Formula; Space group; System; Theory; Electrical resistivity at 300 K [μΩ·cm]
RuPtAl2; Pmmm; -; DFT (PBEsol); 7.5
RuCuAl2; R3m, rhombohedral; in the AgCuAl2 lattice; DFT (PBEsol); 34.9
Ti5TaAl2C4; P-3m1; -; DFT (PBEsol); 26.4
Nb2VZn; P4/mmm; -; DFT (PBEsol); 37.0
Ti2HfSn; Cmcm, orthorhombic; in the Ti2TaSn lattice; DFT (PBEsol); 44.5
CaZn2Al2; I4/mmm; -; DFT (PBEsol); 8.3
SrMgPdSi2; I-4m2, tetragonal; -; DFT (PBEsol); 14.8
HfSe; P63/mmc, hexagonal; -; DFT (PBEsol); 24.4
CdZr2N; R3m, rhombohedral; -; r2SCAN meta-GGA; 31.5
CaMgPd2Si2; P-3m1, trigonal; in the CaMgPd2Ga2 lattice; r2SCAN meta-GGA; 20.2
TiTa2C2; Immm, orthorhombic; -; r2SCAN meta-GGA; 24.6
CaPdGa2Si; Imm2, orthorhombic; -; DFT (PBEsol); 16.8
WRh; Pmma, orthorhombic; -; r2SCAN meta-GGA; 13.1
Ta2PtPd; Cmmm; -; r2SCAN meta-GGA; 13.5
TaPd2Cu; I4/mmm, tetragonal; -; DFT (PBEsol); 29.2
TaTi2W3; P4/mmm, tetragonal; -; DFT (PBEsol); 19.1
Zr3Ga; Pm-3n; -; DFT (PBEsol); 54.0
Ti2W2CN; Imm2; -; r2SCAN meta-GGA; 51.3
Ge3C; P3m1; -; DFT (PBEsol); 46.4
Ti2MoAlC2; P63mc, hexagonal; -; DFT (PBEsol); 37.2
BaNiZn; P-6m2, hexagonal; -; r2SCAN meta-GGA; 23.1
NbTa2Mo; F-43m, cubic; in the NbW2Mo lattice; r2SCAN meta-GGA; 8.7
La3AlO; Pm-3m, cubic; -; DFT (PBEsol); 20.2
ZrTiSi; I4/mmm; -; DFT (PBEsol); 30.9
B19 WIr; -; -; DFT (PBEsol); 10.2
Pd5Ag2Cu; I4/mmm, tetragonal; -; r2SCAN meta-GGA; 5.0
HfTi5N6; P4/mmm, tetragonal; -; DFT (PBEsol); 20.8
Ti4AuZnC2; P-6m2; -; DFT (PBEsol); 45.0
MgScB4; Pmma, orthorhombic; 2/2 superlattice; r2SCAN meta-GGA; 11.4
TaZn2; I4/mmm, tetragonal; -; DFT (PBEsol); 9.9
TaIrPtNi; I-4m2, tetragonal; -; r2SCAN meta-GGA; 15.8
YAg2; I4/mmm; -; r2SCAN meta-GGA; 11.1